Calculated properties

crystal; space group; system; functional; remark; result
Sn(PO4)F; P4/n; -; HSE06 hybrid DFT; -; calculated minimum vertical gap between the valence and conduction bands 5.51 eV
monoclinic BiFeCl4; C2/m; -; r2SCAN meta-GGA; -; mean atomic volume 28 A^3/atom
rhombohedral Sc4Ti3N7; R-3; V_N×; r2SCAN meta-GGA; -; ΔM_tot per vacancy 0.00 μ_B
tetragonal TaGa2Al; I4/mmm; -; r2SCAN meta-GGA; -; E_form -0.2 eV atom⁻¹
orthorhombic Ge3TeSe2 (013); Pnma; -; r2SCAN meta-GGA; -; surface formation energy 0.2 J m-2
MnFe3BAs2; P42/m; -; r2SCAN meta-GGA; -; mean atomic volume 12 A^3/atom
MnRuOsSn; F-43m; -; r2SCAN meta-GGA; -; E_form 0.0 eV atom⁻¹
tetragonal ZrFe2Si2; I4/mmm; -; r2SCAN meta-GGA; -; mean atomic volume 14 A^3/atom
tetragonal Mg3(SO4)2(SeO4); I4_1/amd; -; r2SCAN meta-GGA; -; "mass density 3.54 g cm⁻³; E_hull (compound itself excluded from the hull) 83 meV per atom; energy of cohesion 4.50 eV atom⁻¹"
tetragonal RbNaCa2Re2O10; P4/nmm; -; HSE06 hybrid DFT; -; calculated band-gap energy 3.3 eV
LaYS3; Ibca; -; HSE06 hybrid DFT; -; E_form -2.4 eV atom⁻¹
orthorhombic Sc3BO6; Pnma; -; r2SCAN meta-GGA; -; E_form -3.5 eV atom⁻¹
tetragonal EuNi2As2 (102); P4/nmm; -; r2SCAN meta-GGA; -; surface formation energy 1.0 J m-2
trigonal Hf5Au2B8; P-3m1; -; GGA-PBEsol; -; mean atomic volume 12 A^3/atom
Ag24Cd7O32; I23; -; r2SCAN meta-GGA; -; E_form -0.4 eV atom⁻¹
triclinic Sb3AsI12Br8Cl24; P1; -; rev-vdW-DF2; -; "mass density 3.59 g cm⁻³; E_hull (compound itself excluded from the hull) 36 meV per atom"
trigonal NiMo2O7; P-3; -; r2SCAN+U+rVV10; -; "shear modulus 41 GPa; elastic modulus 101 GPa"
tetragonal UOCl4 (110); I4/m; -; r2SCAN meta-GGA; -; "VBM depth below vacuum (semi-local functional) 8.38 eV; electron affinity Eea calculated with a semilocal XC functional 6.69 eV"
monoclinic Ni3GeV4O16; P2/m; -; r2SCAN+U; the magnetic order is undecided; net spin moment 0.0 μB per atom
tetragonal Zr4Ni7Si8; P-42m; -; GGA-PBEsol; -; "shear modulus 83 GPa; elastic modulus 215 GPa"
YBiS3; Pnma; -; r2SCAN+rVV10; -; net spin moment 0.0 μB per atom
monoclinic Li5CoN3; C2/m; V_N×, N-rich limit; r2SCAN meta-GGA; -; formation enthalpy 0.9 eV
β-ZrMo2O8; -; -; r2SCAN meta-GGA; -; E_form -2.5 eV atom⁻¹
hexagonal CaMgSi; P6_3/mmc; -; r2SCAN meta-GGA; -; E_form -0.4 eV atom⁻¹